First-principles data

Formula & Space group & Theory & Result \\
\hline
Au3 V4 & No. 191 & HISS & N(E) within ~0.4 eV of EF 0.908 states/eV per atom \\
Ag1 Cd3 Ta6 & No. 38 & r²SCAN+SOC & N(E) within ~0.4 eV of EF 0.524 states/eV per atom \\
MoWNb2S4Se4 & Pmm2 & BEEF-vdW & N(E) within ~0.4 eV of EF 0.498 states/eV per atom \\
C2 Co4 Cu1 Fe1 Sc2 & No. 139 & GGA-PBEsol & N(E) within ~0.4 eV of EF 0.624 states/eV per atom; G_Hill 97.75 GPa; polycrystalline Young's modulus (Hill) 255.7 GPa; frequency of the highest optical mode at Γ in the computed cell 723.4 cm⁻¹; Poisson's ratio (Hill) 0.308; polycrystalline longitudinal sound velocity 7.014 km s⁻¹ \\